Simulation summary

r²SCAN gives Cd₆SeTe₅ (No. 115) a heat of formation of -0.59 eV/atom.

evGW0@r2SCAN gives ordered AgBiS₁.₅Se₀.₅ (No. 5) (on the lattice of Ag2Tl2S3Se) a calculated minimum direct band gap of 1.121 eV.

PBEsol gives SnMgPb₃S₅ (No. 160) (on the lattice of Pb3CdSnS5) (remark: doubtful: the gap is so narrow that the bands may be crossed or inverted) a calculated minimum direct band gap of 0.193 eV.

r²SCAN gives Lu₃YS₈ (No. 1) a mean atomic volume of 22.0 Å³/atom.

HSE06 predicts that ordered Hg₀.₄Zn₀.₆S₀.₂Te₀.₈ (No. 160) has an average electron effective mass of 0.07 mₑ.

r²SCAN predicts that Sr3La4O9 (R32) has a mean atomic volume of 18.6 Å³/atom.

BEEF-vdW gives GaZnAu₂Hg (No. 156) a mean atomic volume of 21.8 Å³/atom.

PBEsol predicts that In₂Ba₂O₅ (No. 12) (remark: doubtful: two programs disagree under PBEsol) has a hole effective mass (harmonic mean over directions) of 1.394 mₑ.

HSE06 predicts that IrN₂ (No. 14) (+2.4% uniaxial strain along [010]) has a distance from iridium to the furthest atom in its first coordination sphere of 2.154 Å and a mean transverse strain ε_trans of -0.266 %.

TM gives InSc₂Te₂S₂ (No. 12) an average DOS within approximately ±0.4 eV of the Fermi level of 0.346 states/eV per atom.

MACE-MPA-0 (machine-learned potential) gives ordered Ga₀.₈Al₀.₂P₀.₈Sb₀.₂ (No. 44) a compression modulus of 74 GPa.

r²SCAN predicts that Al₃BP₃As (No. 25) (remark: without LO-TO splitting) has a highest optical phonon frequency at Γ of 636 cm-1.